First-principles data

We ran r²SCAN+D3(BJ) on aluminum antimonide (No. 205) and found that its isotropic Poisson ratio (VRH) is 0.230, its HV (empirical estimate) is 5.670 GPa, its isotropic aggregate VP is 4.802 km s⁻¹, its shear sound speed (polycrystalline) is 2.844 km s⁻¹ and its elastic-constant Debye temperature TD is 314.2 K. When AlSb (F-43m) is measured, the Knoop hardness is 400 kgf/mm², the longitudinal speed of sound is 4.91 km/s and the transverse speed of sound is 2.84 km/s. When AlSb (zincblende, F-43m) is measured, the Poisson's ratio is 0.33 and the Debye temperature is 292 K (300 K).

We ran r²SCAN on CaHgGeSb₂ (No. 187) (-0.8% (0001) biaxial strain) and found that its average volume per atom is 31 Å³/atom.

We ran PBE on ZrCrN₂ (No. 164) (using the ZrMoN₂ cell parameters) and found that its total magnetic moment per atom is 0.6 μB per atom.

We ran PBEsol on rhombohedral sodium hexafluoroarsenate (remark: without LO-TO splitting) and found that its highest phonon wavenumber at q = 0 (without LO–TO splitting) is 669 cm-1.